Calculated properties

## LiSrSbS3 (P21/c)
DFT (r2SCAN) results
mean Li Bader volume: 4.2 Å3
mean Sr Bader volume: 19.1 Å3
mean Sb Bader volume: 24.5 Å3
mean S Bader volume: 33.5 Å3

## TiTaMoGa (#99)
DFT (r2SCAN) results
C11: 294 GPa
C12: 132 GPa
C13: 121 GPa
C33: 266 GPa
C44: 93.4 GPa
C66: 93.7 GPa

## Sc2NbFe9 (#166)
DFT (r2SCAN) results
cell volume per atom: 13.8 Å3/atom

## Cs2YbCuCl6 (#225)
r²SCAN+rVV10 results
electronic density of states N(EF) with SO coupling: 0.57 per eV per atom

## HfNi15Sn4 (#123)
DFT (r2SCAN) results
ε1 at 633 nm: -12
imaginary part of the dielectric function at 633 nm: 23

## Pd4Au4In (#139)
DFT (r2SCAN) results
CIE L*: 79
redness (a*): 2
CIELAB yellow-blue coordinate b*: 6
CIELAB chroma C*: 7

## Sr3NiZn3 (#12)
DFT (r2SCAN) results
compression modulus: 31 GPa

## Cu3ScS3 (R-3)
DFT (r2SCAN) results
dNN(Cu–S): 2.29 Å
dNN(Sc–S): 2.61 Å

## Y4Pd3Ag (#25)
DFT (r2SCAN) results
DOS(EF): 0.65 per eV per atom

## C4H6CdO2S4 (#15)
hybrid DFT (HSE06) results
calculated direct gap Eg^dir: 3.38 eV
calculated electronic band gap Eg with SOC included: 3.36 eV

## Fr2NaGaP2 (Ibam)
hybrid DFT (HSE06) results
calculated energy band gap: 1.77 eV

## Ba5SrGa4 (#12)
DFT (r2SCAN) results
net magnetic moment μ: 0.13 Bohr magnetons per atom